{"compound": "TaW₄", "space_group": "R3̄m", "system": "+2% biaxial strain in the (11-20) plane, other dimensions held", "method": "r2SCAN", "remark": "without LO-TO splitting", "highest optical phonon frequency at Γ [cm-1]": 192}
{"compound": "ordered Cd₀.₅Mg₀.₅Se₀.₂₅Te₀.₇₅", "space_group": "R3m", "method": "PET-OMAD-S (machine-learned potential)", "remark": "without LO-TO splitting", "highest optical phonon frequency at Γ [cm-1]": 271}
{"compound": "ordered CdSe₀.₅Te₀.₅", "space_group": "I4̄2d", "system": "at 1 GPa", "method": "r2SCAN", "remark": "without LO-TO splitting", "highest optical phonon frequency at Γ [cm-1]": 186}
{"compound": "Be2Cd2HgSe5", "space_group": "R3m", "method": "PBEsol", "remark": "without LO-TO splitting", "highest optical phonon frequency at Γ [cm-1]": 544}
{"compound": "Zr2SiAsTe2", "space_group": "P-4m2", "system": "+2.25% biaxial strain in the (001) plane, other dimensions held", "method": "r2SCAN+D3(BJ)", "remark": "without LO-TO splitting", "highest optical phonon frequency at Γ [cm-1]": 339}
{"compound": "AgInGeSe₄", "space_group": "I4̄", "system": "+1.5% uniaxial strain along [001], other dimensions held", "method": "r2SCAN", "remark": "without LO-TO splitting", "highest optical phonon frequency at Γ [cm-1]": 270}
{"compound": "In3AlP2As2", "space_group": "Amm2", "system": "+1.5% uniaxial strain along [001]", "method": "optPBE-vdW", "remark": "without LO-TO splitting", "highest optical phonon frequency at Γ [cm-1]": 343}
{"compound": "InAl4P5", "space_group": "R3m", "system": "at 1.5 GPa", "method": "PET-OMAD-S (machine-learned potential)", "remark": "without LO-TO splitting", "highest optical phonon frequency at Γ [cm-1]": 471}
{"compound": "ordered In₀.₆Al₀.₄P₀.₈Sb₀.₂", "space_group": "R3m", "system": "+4.5% biaxial strain in the (0001) plane", "method": "r2SCAN", "remark": "without LO-TO splitting", "highest optical phonon frequency at Γ [cm-1]": 429}
{"compound": "Ca₃AsF₃", "space_group": "P2₁/m", "method": "r2SCAN", "remark": "without LO-TO splitting", "highest optical phonon frequency at Γ [cm-1]": 464}
{"compound": "Cu₂MgSiS₄", "space_group": "Pc", "method": "PET-OMat-S (machine-learned potential)", "remark": "without LO-TO splitting", "highest optical phonon frequency at Γ [cm-1]": 496}
{"compound": "ordered TiTaSi₀.₂₅Ge₀.₇₅", "space_group": "Amm2", "system": "+2.4% biaxial strain in the (100) plane", "method": "PBEsol", "remark": "without LO-TO splitting", "highest optical phonon frequency at Γ [cm-1]": 341}